Simulation summary

[PBEsol on HSE06 geometries] GaN (gallium nitride), substitutional Sc on the Ga site next to a N vacancy, charge +2, spin 1/2, about Cs symmetry, nucleus: Ga with 4 N at 1.93 to 2.00 Å, 5.52 Å from the atom with the most spin, mean of 2 alike (remark: rough, as it's sensitive to the k-mesh; the isotropic part lacks core polarization): ⁶⁹Ga isotropic hyperfine coupling = 35.1 MHz, dipolar hyperfine coupling T(⁶⁹Ga) (A∥ = A_iso + 2T) = 2.22 MHz